DFT results

| crystal | symmetry | theory | remark | ΔE_mix vs. Amm2 Cs2Sn2Cl5I and Amm2 Cs2Sn2Br5I [meV per atom] |
|---|---|---|---|---|
| Cs2Sn2Br4ClI | Amm2 | HSE06 | doubtful: the cell and its end members may not have kept one structure | -0.676 |